How well do first-principles methods describe Mg10Si3O14(OH)4 (Pnnm)?

Transverse speed of sound: calculated: DFT (r2SCAN) 5.48 km/s | measured: 5.4 km/s (superhydrous B, Hill average of single-crystal elastic constants)
Shear modulus: calculated: DFT (r2SCAN) 99.5 GPa | measured: 96.99 GPa (superhydrous B, Hill average of single-crystal elastic constants)
Formation energy: calculated: DFT (r2SCAN) -2.704 eV/atom | measured: -9328 kJ/mol, or -2.762 eV/atom (formation enthalpy, superhydrous B, 298 K, drop-solution calorimetry)
Poisson's ratio: calculated: DFT (r2SCAN) 0.23 | measured: 0.24 (superhydrous B, Hill average of single-crystal elastic constants)
Density: calculated: DFT (r2SCAN) 3.31 g/cm³ | measured: 3.327 g/cm³ (superhydrous phase B)
Longitudinal speed of sound: calculated: DFT (r2SCAN) 9.27 km/s | measured: 9.23 km/s (superhydrous B, Hill average of single-crystal elastic constants)